{"formula": "4.5×10²⁰ cm⁻³ P-doped SiC (polytype 3C, F-43m, Si-site dopant fraction 0.926%)", "case": "periodic dopants in the neutral charge state, lattice vectors of the r2SCAN-relaxed undoped host, spin-orbit effects omitted", "xc": "r²SCAN", "remark": "not checked against measurements", "doped-to-undoped band velocity ratio at the Fermi surface, corrected for supercell band folding": 1, "band-unfolding weight on the Fermi surface [%]": 98, "P character of the band at the Fermi surface [%]": 1.9, "projected weight of the undoped band on the atom to be replaced, at the Fermi surface [%]": 0.6}
{"formula": "heavily yttrium-doped ZnO (P63mc, 6.25% of the zinc replaced, 2.6×10²¹ dopant atoms/cm³)", "case": "periodic dopants in the neutral charge state, lattice vectors of the r2SCAN-relaxed undoped host, spin-orbit effects omitted", "xc": "HSE06 on r2SCAN geometries", "remark": "not checked against measurements", "doped-to-undoped band velocity ratio at the Fermi surface, corrected for supercell band folding": 1.04, "band-unfolding weight on the Fermi surface [%]": 93, "Y character of the band at the Fermi surface [%]": 3.7, "projected weight of the undoped band on the atom to be replaced, at the Fermi surface [%]": 2.7}
{"formula": "3C-SiC (F-43m) with As on 3.7% of the C sites (1.8×10²¹ cm⁻³)", "case": "periodic array of neutral dopants, at the undoped r2SCAN lattice, no spin-orbit coupling", "xc": "TASK on r2SCAN geometries", "remark": "not checked against measurements", "doped-to-undoped band velocity ratio at the Fermi surface, corrected for supercell band folding": 1, "band-unfolding weight on the Fermi surface [%]": 91, "As character of the band at the Fermi surface [%]": 3.1, "projected weight of the undoped band on the atom to be replaced, at the Fermi surface [%]": 1.1}
{"formula": "P42/mnm SnO2 with [P_Sn] = 1.7×10²¹ cm⁻³ (6.25% of Sn sites)", "case": "periodic dopants in the neutral charge state, lattice vectors of the r2SCAN-relaxed undoped host, spin-orbit effects omitted", "xc": "LAK on r2SCAN geometries", "remark": "not checked against measurements", "doped-to-undoped band velocity ratio at the Fermi surface, corrected for supercell band folding": 1, "band-unfolding weight on the Fermi surface [%]": 93, "P character of the band at the Fermi surface [%]": 3.7, "projected weight of the undoped band on the atom to be replaced, at the Fermi surface [%]": 3.4}
{"formula": "Tl-doped Si (Fd-3m, 3.12 at.% substitutional Tl, 1.5×10²¹ cm⁻³)", "case": "periodic dopants in the neutral charge state, lattice vectors of the r2SCAN-relaxed undoped host, spin-orbit effects omitted", "xc": "LAK on r2SCAN geometries", "remark": "not checked against measurements; the mass is rough, as the band is strongly mixed", "doped-to-undoped band velocity ratio at the Fermi surface, corrected for supercell band folding": 0.99}
{"formula": "3C-SiC (F-43m) with Sn on 0.926% of the C sites (4.5×10²⁰ cm⁻³)", "case": "periodic array of neutral dopants, at the undoped r2SCAN lattice, no spin-orbit coupling", "xc": "r²SCAN", "remark": "not checked against measurements", "CB velocity ratio (doped/undoped, corrected for zone folding, at the E_F expected for 1 e⁻ per dopant)": 1, "unfolded CB spectral weight at E_F assuming 1 e⁻ per dopant [%]": 92, "Sn character of the conduction band at the Fermi level corresponding to one electron per dopant [%]": 1.8, "wavefunction weight of the undoped conduction band on the replaced atom, at the nominal Fermi level for one electron per impurity atom [%]": 0.3}
{"formula": "4H-SiC (P63mc) doped with gallium to 3.0×10²¹ cm⁻³ (6.25% of the carbon sites)", "case": "periodic neutral impurity centers of 3m symmetry, hexagonal site with a first shell of 4 Si, pristine r2SCAN lattice vectors, non-SOC calculation", "xc": "LAK on r2SCAN geometries", "remark": "not checked against measurements; another form is close in energy, and other methods may prefer it", "band velocity relative to the undoped band's (corrected for the array's band folding, valence band, at the level that one hole per dopant would reach)": 0.76, "retained spectral weight of the unfolded valence band at the energy corresponding to one hole per dopant [%]": 63, "share of the band on Ga (valence band, at the level that one hole per dopant would reach) [%]": 0.5, "share of the band on the replaced atom before doping (valence band, at the level that one hole per dopant would reach) [%]": 4.6}
{"formula": "Si3Ge in the P-4m2 structure with 6.25% substitution of Ge by Sn (7.5×10²⁰ cm⁻³)", "case": "ordered alloy, periodically repeated neutral dopants, lattice constants fixed at the undoped r2SCAN values, no SOC", "xc": "TASK on r2SCAN geometries", "remark": "not checked against measurements", "CB velocity ratio (doped/undoped, corrected for zone folding, at the E_F expected for 1 e⁻ per dopant)": 1, "unfolded CB spectral weight at E_F assuming 1 e⁻ per dopant [%]": 99, "Sn character of the conduction band at the Fermi level corresponding to one electron per dopant [%]": 1.6, "wavefunction weight of the undoped conduction band on the replaced atom, at the nominal Fermi level for one electron per impurity atom [%]": 1.6}
{"formula": "7.6×10²⁰ cm⁻³ Al-doped SiC (polytype 3C, F-43m, Si-site dopant fraction 1.56%)", "case": "periodic dopants in the neutral charge state, lattice vectors of the r2SCAN-relaxed undoped host, spin-orbit effects omitted", "xc": "HSE06 on r2SCAN geometries", "remark": "not checked against measurements", "doped-to-undoped band velocity ratio at the Fermi surface, corrected for supercell band folding": 0.91, "band-unfolding weight on the Fermi surface [%]": 84, "Al character of the band at the Fermi surface [%]": 2.2, "projected weight of the undoped band on the atom to be replaced, at the Fermi surface [%]": 0.4}
{"formula": "4H-SiC (P63mc) doped with boron to 1.3×10²¹ cm⁻³ (2.78% of the silicon sites)", "case": "periodic neutral impurity centers of 3m symmetry, hexagonal site with a first shell of 4 C, pristine r2SCAN lattice vectors, non-SOC calculation", "xc": "LAK on r2SCAN geometries", "remark": "not checked against measurements; another form is close in energy, and other methods may prefer it", "doped-to-undoped band velocity ratio at the Fermi surface, corrected for supercell band folding": 1.01, "band-unfolding weight on the Fermi surface [%]": 88, "B character of the band at the Fermi surface [%]": 2.2, "projected weight of the undoped band on the atom to be replaced, at the Fermi surface [%]": 0.7}
{"formula": "7.6×10²⁰ cm⁻³ Sn-doped SiC (polytype 3C, F-43m, Si-site dopant fraction 1.56%)", "case": "periodic dopants in the neutral charge state, lattice vectors of the r2SCAN-relaxed undoped host, spin-orbit effects omitted", "xc": "LAK on r2SCAN geometries", "remark": "not checked against measurements", "CB velocity ratio (doped/undoped, corrected for zone folding, at the E_F expected for 1 e⁻ per dopant)": 1, "unfolded CB spectral weight at E_F assuming 1 e⁻ per dopant [%]": 99, "Sn character of the conduction band at the Fermi level corresponding to one electron per dopant [%]": 1.9, "wavefunction weight of the undoped conduction band on the replaced atom, at the nominal Fermi level for one electron per impurity atom [%]": 1.2}
{"formula": "SnO2 (P42/mnm) at a substitutional Hf doping level of 8.6×10²⁰/cm³ (3.12% of Sn positions)", "case": "periodic dopants in the neutral charge state, lattice vectors of the r2SCAN-relaxed undoped host, spin-orbit effects omitted", "xc": "HSE06 on r2SCAN geometries", "remark": "not checked against measurements", "CB velocity ratio (doped/undoped, corrected for zone folding, at the E_F expected for 1 e⁻ per dopant)": 0.98, "unfolded CB spectral weight at E_F assuming 1 e⁻ per dopant [%]": 97, "Hf character of the conduction band at the Fermi level corresponding to one electron per dopant [%]": 0.4, "wavefunction weight of the undoped conduction band on the replaced atom, at the nominal Fermi level for one electron per impurity atom [%]": 1.8}